Calculated properties

[vdW-DF-cx] Rb2K2Pb2SnSi (Amm2): near-Fermi-level density of states (DOS, window half-width ≈ 0.2 eV) = 0.699 states/eV per atom
[HSE06] Ge₃Se₂S (Amm2, orthorhombic), -1.6% (001) biaxial strain: near-Fermi-level density of states (DOS, window half-width ≈ 0.2 eV) = 0.048 states/eV per atom
[r²SCAN] Zr₆IrSb₂ (P6̄2m, hexagonal), +1.2% (0001) biaxial strain: near-Fermi-level density of states (DOS, window half-width ≈ 0.2 eV) = 0.623 states/eV per atom, elastic strain energy = 4.192 meV atom⁻¹, mean in-plane stress (negative in compression) = 2.727 GPa
[HSE06] Li₄MnPd₅ (P4/mmm, tetragonal) (remark: not the ground state; doubtful): near-Fermi-level density of states (DOS, window half-width ≈ 0.2 eV) = 0.182 states/eV per atom
[r²SCAN] MnFe₂Si (Fm3̄m, cubic), -2% (001) biaxial strain: near-Fermi-level density of states (DOS, window half-width ≈ 0.2 eV) = 0.875 states/eV per atom, average Fermi velocity = 3.129 10⁵ m/s, spin polarization near the Fermi level = -27.71 %, largest atomic spin magnetic moment = 2.561 Bohr magnetons
[r²SCAN+rVV10] ordered Ta₀.₅Nb₀.₅W₃ (Cmmm, orthorhombic) (remark: doubtful): near-Fermi-level density of states (DOS, window half-width ≈ 0.2 eV) = 0.298 states/eV per atom
[r²SCAN+SOC] Ti₄InN₂S (P6̄m2, hexagonal), +1.2% (112̄0) biaxial strain: near-Fermi-level density of states (DOS, window half-width ≈ 0.2 eV) = 0.537 states/eV per atom
[PBEsol] CaAgBi₂ (P4/nmm, tetragonal): near-Fermi-level density of states (DOS, window half-width ≈ 0.2 eV) = 0.483 states/eV per atom, G_VRH = 19.63 GPa, VRH-averaged elastic modulus E = 52.18 GPa, elastic tensor component C11 = 80.12 GPa, elastic tensor component C12 = 45.74 GPa, elastic tensor component C13 = 35.16 GPa
[OFR2] NbS₂ (R3̄m, rhombohedral), ε = +4.5% along [11̄00], all other strain components zero: near-Fermi-level density of states (DOS, window half-width ≈ 0.2 eV) = 0.682 states/eV per atom, average Fermi velocity = 3.981 10⁵ m/s
[LDA] AuGaSe2 (C2/m), on the lattice of AuAlSe2: near-Fermi-level density of states (DOS, window half-width ≈ 0.2 eV) = 0.082 states/eV per atom
[PBEsol] Re₃Si (Pm3̄n, cubic): near-Fermi-level density of states (DOS, window half-width ≈ 0.2 eV) = 0.927 states/eV per atom
[r²SCAN] Cu₂AuGaSe₄ (I4̄2m, tetragonal) (remark: doubtful: the average over energy may be far from the value at the Fermi level itself, and can even change the other way): near-Fermi-level density of states (DOS, window half-width ≈ 0.2 eV) = 0.619 states/eV per atom